DFT results

DFT-r2SCAN gives AlCuPdBa (space group R3m, No. 160) an EFG tensor eigenvalue V_zz for Al of 3.90 ×10²¹ V/m², an asymmetry parameter of the electric field gradient at Al of 0.00, a size of the Al NMR quadrupolar coupling C_Q of 13.8 MHz and a highest nuclear quadrupole resonance frequency of aluminum of 4.15 MHz.
r2SCAN+rVV10 predicts that YPS4 (space group P21/c) has an EFG tensor eigenvalue V_zz for Y of -2.62 ×10²¹ V/m², an asymmetry parameter of the electric field gradient at Y of 0.84, an EFG tensor eigenvalue V_zz for P of -1.94 ×10²¹ V/m² and an asymmetry parameter of the electric field gradient at P of 0.57.
r2SCAN+rVV10 gives AgIn6Bi2 (space group P21/c) an EFG tensor eigenvalue V_zz for Ag of 2.09 ×10²¹ V/m², an asymmetry parameter of the electric field gradient at Ag of 0.38, an EFG tensor eigenvalue V_zz for Bi of 17.7 ×10²¹ V/m², an asymmetry parameter of the electric field gradient at Bi of 0.72, a size of the Bi NMR quadrupolar coupling C_Q of 180 MHz and a highest nuclear quadrupole resonance frequency of bismuth of 28.7 MHz.
DFT-r2SCAN predicts that Bi2ZnO5 (space group Pbca) has an EFG tensor eigenvalue V_zz for Zn of -4.96 ×10²¹ V/m², an asymmetry parameter of the electric field gradient at Zn of 0.57, a size of the Zn NMR quadrupolar coupling C_Q of 14.6 MHz and a highest nuclear quadrupole resonance frequency of zinc of 4.16 MHz.